DFT results

Compound & Symmetry & Case & Method & Result \\
\hline
tetragonal FeCo$_{3}$Ga$_{2}$(101) surface & P4/mmm & 8.1 Å film & HISS & work function 4.2 eV \\
Pt2Pd2Ni5 & C2/m & (100) surface, 15.6 Å film & HSE06 & calculated band gap 0.0 eV \\
rhombohedral CaI$_{2}$ (calcium iodide) & R-3m & nanosheet, 4 layers & PBEsol & electron affinity 3.0 eV \\
Li4Ti4Pt4Al3Ga & I4mm & - & TM & density of states within about 0.4 eV of the Fermi level 0.492 states/eV per atom \\